Computed values

crystal & system & functional & remark & log10 of the rate constant of crossing the barrier in s⁻¹ (100 °C) & log10 of the rate constant of crossing the barrier in s⁻¹ (200 °C) & log10 of the rate constant of crossing the barrier in s⁻¹ (300 °C) & log10 of the rate constant of crossing the barrier in s⁻¹ (400 °C) \\
\hline
amorphous SiO2 with 4.1 OH per nm² & reaction O-H* + O-SiHCl2* → (O)2SiHCl* + HCl (later ligand exchange; following O-H* + SiHCl3 → O-SiHCl2* + HCl; the grafted Si is bonded to one O of the surface), 1.45 nm² cell & transition-state theory on r²SCAN+rVV10 & this method missed its lab check on barriers; one patch of a glass that a learned potential made & -2.6 & 0.4 & 2.3 & 3.7 \\